Formula; System; Method; Remark; Shortest bond from adsorbate C to surface Zr [Å]; Shortest bond from adsorbate O to surface Zr [Å]; Largest Δd(C-O) on adsorption [Å]; Largest Δd(C-H) on adsorption [Å]; Largest change in C-C bond length on adsorption [Å]
acetic acid on the clean ZrN(100) surface; coverage 0.73 per nm², intact; r²SCAN+rVV10; at best metastable, as a reacted form is lower in r2SCAN+rVV10; 2.41; 2.07; 0.208; 0.017; 0.016